DFT results

Task: estimate the HISS result for a-Al₂O₃/a-In₃GaZn₂O₈ interface with a nearby oxygen vacancy (1.7 Å into the amorphous In3GaZn2O8 from interface 2, total charge +2, reaction: H in the O vacancy + H on a nearby anion → the vacancy + H2) (remark: one path at one site in one model; may include a change elsewhere in the stack; not checked against measurements).
Answer: ETS − EIS 1.58 eV

Task: estimate the ωB97M-V/C-PCM//B3LYP-D4 result for H₂SO₄ attack on a Si(OSiH₃)₂(OH)-OSiH₃ cluster representing SiO₂ with Si–O bond rupture in aqueous medium (reactants plus 3 explicit H2O, preformed etchant complex conc. 1 M, associative mechanism) (remark: this method missed its lab check).
Answer: G(reactant complex) − G(separated reactants) at 25 °C 21.3 kJ mol⁻¹, G(TS1) − G(separated reactants) for Si–O bond formation with H transfer at 25 °C 58.4 kJ mol⁻¹, ΔG(INT) vs. separated reactants (adduct, 25 °C) 68.3 kJ mol⁻¹ and Gibbs free energy change from the separated reactants to the product complex at 25 °C 42.1 kJ mol⁻¹

Task: estimate the r2SCAN on HSE06 geometries result for an interstitial nitrogen atom in zincblende SiC (+2 charge state in 3C, total spin 1/2, near-C_2v symmetry).
Answer: total net spin on carbon atoms 0.35 electrons, total net spin on nitrogen atoms 0.47 electrons and total net spin on silicon atoms 0.18 electrons

Task: estimate the optB88-vdW//rev-vdW-DF2 result for H loss from adsorbed cyclopentadienyl to give cyclo[CCHCHCHCH]* and H* on Ru(101̄5) (remark: not checked against measurements).
Answer: surface reaction energy ΔE, each adsorbate in its own cell -0.20 eV

Task: estimate the LAK on r2SCAN geometries result for an O atom (bonded to 3 In; 3.97 Å from the defect) at interstitial H (charge -1; as H on metal; nearest metals In at 1.8 Å, In at 2.0 Å, In at 3.1 Å, In at 3.4 Å and In at 3.4 Å) in amorphous In₂O₃ (a-In₂O₃) (remark: such values missed their lab check; a learned potential made the glass; usually not the lowest form at this charge; includes a lasting rearrangement of the glass).
Answer: NQCC C_Q for ¹⁷O 2.35 MHz

Q: What does LAK with a full core hole on r2SCAN geometries give for a hydroxyl's O at interstitial H (charge +1) in a-InZnO (In:Zn = 1:3) (remark: such values missed their lab check; a learned potential made the glass; some sites include a lasting rearrangement of the glass)?
A: The centre of gravity of the oxygen K-edge absorption spectrum over 528–548 eV, with 1 eV broadening and calibration to the measured peak of ZnO, averaged across 15 sites is 539.40 eV, the O K-edge absorption centroid (528–548 eV, 1 eV broadening, calibrated to the measured ZnO peak, minimum over 15 sites) is 538.81 eV, the normalized first moment of the O K-edge XAS over 528–548 eV (1 eV broadening, energy axis aligned to the experimental ZnO peak, highest of 15 sites) is 540.07 eV, the O K-edge centroid scatter (1σ, 15 sites) is 0.28 eV, the centroid of the O K-edge X-ray absorption spectrum from 528 to 548 eV, broadened by 1 eV, aligned to the experimental peak of ZnO and averaged over the 3 O sites coordinated by 1 In and 2 Zn is 539.12 eV and the O K-edge NEXAFS centroid position (528 to 548 eV, broadened by 1 eV, energy axis calibrated on the experimental ZnO peak, mean of the 9 absorbing sites with a first coordination shell of 3 Zn) is 539.49 eV.

Task: estimate the optB88-vdW//rev-vdW-DF2 result for the formation of CH₂CN* and CH₂* from CH₂C(CH₂)N* on the Ni/Si-terminated (111) facet of NiSi already carrying 13.0 Si adatoms per nm² (A = 1.16 nm²) (remark: the same calculation in rev-vdW-DF2 missed its lab check on clean surfaces' barriers; the surface itself rearranges).
Answer: transition-state energy relative to the adsorbed reactant 2.44 eV, reverse barrier referenced to the products adsorbed separately 2.33 eV and ΔETS relative to the clean surface (gas-phase reference for both) 0.67 eV

Task: estimate the rev-vdW-DF2//r2SCAN+rVV10 result for the reaction O-H* + (O)2AlCl* → (O)3Al* + HCl (later ligand exchange; following O-H* + AlCl3 → O-AlCl2* + HCl and then O-H* + O-AlCl2* → (O)2AlCl* + HCl; the grafted Al is bonded to two O and one OH of the surface) on amorphous SiO2 with 4.1 OH per nm² (1.45 nm² cell) (remark: not checked against measurements; one patch of a glass that a learned potential made).
Answer: energy change of reaction, final state = separated products 1.36 eV, reaction energy to infinitely separated products (best site among those sampled) 1.27 eV, ΔE_rxn (adsorbed products, before desorption) 0.95 eV and ΔE_des of the gaseous product 0.40 eV

Q: What does ωB97M-V//ωB97X-D3(BJ) give for the gas-phase dissociation ZrOCl2⁺ → ZrOCl + Cl⁺ (remark: not checked against measurements)?
A: The energy of dissociation at 0 K is 7.50 eV.

Task: estimate the B2GP-PLYP-D3(BJ)//ωB97X-D3(BJ) result for the gas-phase ion-pair formation e⁻ + SiMe2Et → SiMe2⁻ + C2H5⁺ + e⁻ (remark: not checked against measurements).
Answer: minimum energy thermochemically required for the reaction at 0 K 10.19 eV

Q: What does r2SCAN + dilute-defect thermodynamics give for IrSi (Pnma) (0.2 at.% Si-rich) (remark: this method missed its lab check on diffusion in compounds; the perfect crystal would probably distort at 0 K; a lower path may exist; the crystal distorts easily, so it may depend on the cell; may not be converged with the cell's size)?
A: The effective Arrhenius activation energy at 300 °C for vacancy-mechanism diffusion along [010] via V_Ir, vacancy formation included is 3.07 eV, the apparent b-axis diffusion activation energy at 300 °C, Si antisite–vacancy complex mechanism, formation plus migration is 2.53 eV and the Q_eff for b-axis diffusion via divacancies at 300 °C, E_f + Em is 4.71 eV.

Q: What does r2SCAN on r2SCAN+rVV10 geometries give for the reaction P-O + H2O → P-OH + H-O of one molecule with one P-O bond in BPSG dielectric containing three boron and two phosphorus atoms per 14 silicon atoms (represented by Si₂₈B₆P₄O₇₅) (at one 1.58 Å bond of the attacked PO4 unit, selected for low transition-state energy, the leaving O bridging 1 P and 1 Si at an angle of 131°) (remark: not checked against measurements; the glass is a bond-switching model; other bonds change too)?
A: The reactant complex energy with respect to the isolated molecule and the empty glass is -0.37 eV.